DFT results

Calculations on the Sc vacancy in orthorhombic BiScO4 (space group Cmmm) with r2SCAN with HSE06 band edges yield a number of singly occupied orbitals in the +3 charge state of 0.00, a number of singly occupied orbitals in the +2 charge state of 1, a number of singly occupied orbitals in the +1 charge state of 0.00 and a number of singly occupied orbitals in the -3 charge state of 0.00.
Calculations on cubic ScMg2Ag (111) (space group F-43m) (outermost layer half a plane of Mg, subsurface Sc) with r2SCAN yield an electron work function of 3.32 eV.
Calculations on the (001) surface of Sr2YRhO6 (space group P21/c) (ending in O over 2 Sr and, on the other side, ending in 2 O over YRh) with r2SCAN yield an average surface energy of 1.15 J/m^2 and a half the trace of the mean surface stress tensor (tensile positive) of 0.4 N/m.
With r2SCAN, we obtain for B2 MnNi a magnetisation μ0M of 2.25 T and a Fermi-level spin polarization of -39 %.